1. monoclinic Ga4SbAs3 [#8]: DFT (PBEsol) energy of mixing ΔE_mix (reference states: GaAs and GaSb, both in space group P63mc) 25.61 meV atom⁻¹